First-principles data

With HSE06, we obtain for Al2FePt [P4/mmm, tetragonal] a compression modulus of 207 GPa.
Calculations on Sc2Te4Ti [Cmmm, orthorhombic] with PBEsol yield a compression modulus of 52 GPa.